Crystal	Space group	Functional	Result	observed
TeS2	C2	DFT (r2SCAN)	density 3.60 g/cm³; energy above competing phases 59 meV/atom; cohesive energy 2.67 eV/atom	-
Rh2YZn3	Pma2, orthorhombic	DFT (r2SCAN)	density 8.23 g/cm³; energy above competing phases 19 meV/atom; cohesive energy 3.81 eV/atom; states at Fermi level 0.43 per eV per atom	-
hexagonal LaBr3	P63/m	DFT (r2SCAN)	density 4.94 g/cm³; energy above competing phases -254 meV/atom; cohesive energy 4.28 eV/atom	density = 5.07 g/cm³ (given as specific gravity), cohesive energy = 4.32 eV per atom (heats of formation)
SrBi2O6	P-31m	rev-vdW-DF2	density 6.84 g/cm³; energy above competing phases 33 meV/atom	-
GePt3	I4/mcm, tetragonal	DFT (r2SCAN)	density 17.88 g/cm³; energy above competing phases 13 meV/atom; cohesive energy 5.54 eV/atom; states at Fermi level 0.17 per eV per atom	-
Lu2AgAuO4	P2/m	DFT (r2SCAN)	density 9.56 g/cm³; energy above competing phases 32 meV/atom; cohesive energy 5.74 eV/atom	-
Br4I2K2Pd	C2/m, monoclinic	r2SCAN+rVV10	density 4.29 g/cm³; energy above competing phases 31 meV/atom; cohesive energy 2.69 eV/atom	-
Li3NbO4	P-43m	DFT (r2SCAN)	density 3.26 g/cm³; energy above competing phases 49 meV/atom; cohesive energy 5.39 eV/atom	-
Bi2CuKS4	C2/m, monoclinic	r2SCAN+rVV10	density 5.47 g/cm³; energy above competing phases 40 meV/atom; cohesive energy 3.43 eV/atom	-
P8O17	Pm	DFT (r2SCAN)	density 2.59 g/cm³; energy above competing phases 71 meV/atom; cohesive energy 4.96 eV/atom	-
Hg3Se	P4/mmm, tetragonal	DFT (r2SCAN)	density 10.68 g/cm³; energy above competing phases 120 meV/atom; cohesive energy 0.99 eV/atom; states at Fermi level 0.35 per eV per atom	-
half-Heusler MgPdSb	-	DFT (r2SCAN)	density 6.72 g/cm³; cohesive energy 3.45 eV/atom; states at Fermi level 0.404 per eV per atom	-
Mg2O9Ta2Zn2	P-3c1, trigonal	r2SCAN+rVV10	density 7.04 g/cm³; energy above competing phases 13 meV/atom; cohesive energy 6.04 eV/atom	-
Ag2O4W	P1, triclinic	DFT (r2SCAN)	density 7.37 g/cm³; energy above competing phases 29 meV/atom; cohesive energy 4.96 eV/atom	Ag2O4W (high-temperature, Pnn2): density = 7.88 g/cm³
MgZnSi	F-43m	hybrid DFT (HSE06)	density 3.64 g/cm³	-
LiNaP2Zn2	Pmc21, orthorhombic	r2SCAN+rVV10	density 3.87 g/cm³; cohesive energy 2.72 eV/atom	-
BaBrHS	R3m, rhombohedral	r2SCAN+rVV10	density 3.47 g/cm³; energy above competing phases 60 meV/atom; cohesive energy 3.87 eV/atom	-
Cl2IIr	Cmcm, orthorhombic	r2SCAN+rVV10	density 6.46 g/cm³; energy above competing phases 104 meV/atom; cohesive energy 3.39 eV/atom	-
Be3Os4Pt	P4/mmm, tetragonal	DFT (r2SCAN)	density 17.36 g/cm³; energy above competing phases 47 meV/atom; cohesive energy 6.47 eV/atom; states at Fermi level 0.49 per eV per atom	-
HfRb2S3	Cmcm, orthorhombic	r2SCAN+rVV10	density 4.11 g/cm³; energy above competing phases -74 meV/atom; cohesive energy 4.66 eV/atom	-
Si3Th5	P63/mcm, hexagonal	DFT (r2SCAN)	density 9.52 g/cm³; energy above competing phases 85 meV/atom; cohesive energy 6.02 eV/atom; states at Fermi level 0.58 per eV per atom	-
B3O6Y	Pca21, orthorhombic	r2SCAN+rVV10	density 4.31 g/cm³; energy above competing phases 12 meV/atom; cohesive energy 7.00 eV/atom	-
La2LiSn4	Amm2, orthorhombic	DFT (r2SCAN)	density 6.57 g/cm³; energy above competing phases -12 meV/atom; cohesive energy 3.94 eV/atom; states at Fermi level 0.25 per eV per atom	-
cubic Laves phase Ir2Y	-	DFT (PBEsol)	density 14.95 g/cm³; states at Fermi level 0.55 per eV per atom	-